First-principles data

compound & functional & formation energy from the elements [eV/atom] \\
\hline
Y2C electride & r²SCAN+D3 & -0.4 \\